monoclinic GaSCl (space group P21/m, #11); r2SCAN+D3(BJ); calculated minimum vertical band gap: 3.468 eV
triclinic ordered Al0.5Ga1.5S3 (space group P1, #1); r2SCAN+D3(BJ)-ATM; electron band mass: 0.32 m₀
Cu2Co (space group P-3m1); r2SCAN meta-GGA (remark: doubtful); V/N: 11.4 Å^3/atom
orthorhombic ZnHgBeSe3 (space group Imm2, #44); r2SCAN meta-GGA (remark: without LO-TO splitting); top zone-centre optical mode: 487 cm^-1